DFT results

1. tetragonal Y2Rh4ZnGa3 (space group P-4m2): DFT (r2SCAN) colour CIELAB (L*) 79, colour CIELAB (a*) 1, colour CIELAB (b*) -2, colour CIELAB (C*) 2
2. tetragonal Ta4W (space group I4/m): DFT (r2SCAN) colour CIELAB (L*) 74, colour CIELAB (a*) 1, colour CIELAB (b*) 0.00, colour CIELAB (C*) 1
3. Ti3Ni2Ir2 (space group C2/m): DFT (r2SCAN) colour CIELAB (L*) 81, colour CIELAB (a*) 0.00, colour CIELAB (b*) 0.00, colour CIELAB (C*) 0.00
4. monoclinic Sr2AlGe2 (space group C2/m): DFT (r2SCAN) colour CIELAB (L*) 71, colour CIELAB (a*) 0.00, colour CIELAB (b*) -1, colour CIELAB (C*) 1